{"compound": "BeCdTe₂", "space_group": "Pna2₁, no. 33", "system": "Li_{Cd} center", "method": "a hydrogen-like model (on r2SCAN+rVV10's band mass)", "remark": "a hydrogen-like estimate", "defect's acceptor level, above the valence-band top [eV]": 0.08, "defect's deepest level, from the nearer band edge [eV]": 0.08}